First-principles data

| Crystal | Symmetry | System | Functional | Result |
|---|---|---|---|---|
| RbCl2 | I4/mmm | - | B1WC | computed energy gap 4.21 eV |
| tetragonal BaSrO2 | #123 | - | MACE-MPA-0 (machine-learned potential) | V/N 19.8 Å³/atom |
| orthorhombic In6P2As3Sb | #25 | - | PET-OMAD-S+D3(BJ) (machine-learned potential) | polycrystalline shear modulus in the Voigt-Reuss-Hill approximation 24.49 GPa; Hill-averaged Young's modulus 64.56 GPa; νH 0.318; calculated Vickers hardness (empirical relation) 3.698 GPa; longitudinal wave velocity of the polycrystalline aggregate 4.061 km s⁻¹; transverse elastic wave velocity in the polycrystal 2.098 km s⁻¹ |
| orthorhombic Sr2HfSe4 | #55 | on the lattice of Sr2HfS4 | r2SCAN | computed minimum direct energy gap 1.139 eV |
| orthorhombic NiAl3 | #47 | - | BEEF-vdW | average DOS within approximately ±0.2 eV of the Fermi level 0.433 states/eV per atom |
| trigonal MgSnTeO6 | #149 | - | MACE-MPA-0 (machine-learned potential) | E_form -1.76 eV atom⁻¹ |
| trigonal BaMnWO6 | #149 | - | PBEsol+U | largest on-site spin moment 3.103 Bohr magnetons |
| cubic K3TaTe4 | #217 | - | HSE06 | computed energy gap 1.85 eV |